## Al2Ga2Sn (space group P4/mbm)
r2SCAN results
colour CIELAB (L*): 97
colour CIELAB (a*): 0.00
colour CIELAB (b*): 1
colour CIELAB (C*): 1

## Ba4Pt2Ag5 (space group P2/m)
r2SCAN results
colour CIELAB (L*): 72
colour CIELAB (a*): 2
colour CIELAB (b*): 0.00
colour CIELAB (C*): 2

## BaMg2Zn2 (space group I4/mmm)
r2SCAN results
colour CIELAB (L*): 86
colour CIELAB (a*): -2
colour CIELAB (b*): 3
colour CIELAB (C*): 4

## La2Ge2Se (space group R-3m)
r²SCAN+rVV10 results
colour CIELAB (L*): 75
colour CIELAB (a*): 7
colour CIELAB (b*): 15
colour CIELAB (C*): 16

## Eu2Pt2O7 (space group Fd-3m)
r2SCAN results
colour CIELAB (L*): 56
colour CIELAB (a*): 0.00
colour CIELAB (b*): -6
colour CIELAB (C*): 6

## Ca2Pd4Sb3 (space group Cmce)
r2SCAN results
colour CIELAB (L*): 74
colour CIELAB (a*): 3
colour CIELAB (b*): 7
colour CIELAB (C*): 8

## BiTi (space group P63/mmc)
r2SCAN results
colour CIELAB (L*): 74
colour CIELAB (a*): -1
colour CIELAB (b*): 3
colour CIELAB (C*): 3

## BiCaPd (space group Pnma)
r2SCAN results
colour CIELAB (L*): 68
colour CIELAB (a*): -3
colour CIELAB (b*): -5
colour CIELAB (C*): 6

## SrAgSn2 (space group Cmcm)
r2SCAN results
colour CIELAB (L*): 77
colour CIELAB (a*): -1
colour CIELAB (b*): -1
colour CIELAB (C*): 2

## La2NiPt3P4 (space group P-4m2)
r2SCAN results
colour CIELAB (L*): 72
colour CIELAB (a*): -2
colour CIELAB (b*): 2
colour CIELAB (C*): 3

## Au3Ca2 (space group Immm)
r2SCAN results
colour CIELAB (L*): 80
colour CIELAB (a*): 2
colour CIELAB (b*): 10
colour CIELAB (C*): 11

## BaSr2Pd2 (space group P4/mbm)
r2SCAN results
colour CIELAB (L*): 76
colour CIELAB (a*): -2
colour CIELAB (b*): 7
colour CIELAB (C*): 7

## Ga2RhSr (space group Cmcm)
r2SCAN results
colour CIELAB (L*): 79
colour CIELAB (a*): 4
colour CIELAB (b*): 16
colour CIELAB (C*): 16

## Al2La5Ru3 (space group I213)
r2SCAN results
colour CIELAB (L*): 80
colour CIELAB (a*): -1
colour CIELAB (b*): 1
colour CIELAB (C*): 2

## CaGa3Pd2 (space group P6/mmm)
r2SCAN results
colour CIELAB (L*): 83
colour CIELAB (a*): 1
colour CIELAB (b*): 4
colour CIELAB (C*): 4

## InPrPt4 (space group F-43m)
r2SCAN results
colour CIELAB (L*): 81
colour CIELAB (a*): -3
colour CIELAB (b*): 1
colour CIELAB (C*): 3

## Ni3W (space group Pmmn)
r2SCAN results
colour CIELAB (L*): 83
colour CIELAB (a*): 0.00
colour CIELAB (b*): -1
colour CIELAB (C*): 1

## Pd6SbTi (space group P4/mmm)
r2SCAN results
colour CIELAB (L*): 83
colour CIELAB (a*): 2
colour CIELAB (b*): -1
colour CIELAB (C*): 2

## AlGa4Zn2 (space group R-3m)
r2SCAN results
colour CIELAB (L*): 97
colour CIELAB (a*): 0.00
colour CIELAB (b*): 1
colour CIELAB (C*): 1

## Au8Ga3 (space group Cmmm)
r2SCAN results
colour CIELAB (L*): 92
colour CIELAB (a*): -2
colour CIELAB (b*): 10
colour CIELAB (C*): 10

## As4PdSn5 (space group I4/mmm)
r2SCAN results
colour CIELAB (L*): 88
colour CIELAB (a*): -1
colour CIELAB (b*): -2
colour CIELAB (C*): 2

## BCa2Ir2Si2 (space group C2/m)
r2SCAN results
colour CIELAB (L*): 68
colour CIELAB (a*): 0.00
colour CIELAB (b*): 1
colour CIELAB (C*): 1

## Pt6InGe (space group P4/mmm)
r2SCAN results
colour CIELAB (L*): 83
colour CIELAB (a*): -2
colour CIELAB (b*): -1
colour CIELAB (C*): 3

## BaRh2B2N (space group I4/mmm)
r2SCAN results
colour CIELAB (L*): 72
colour CIELAB (a*): -2
colour CIELAB (b*): -5
colour CIELAB (C*): 6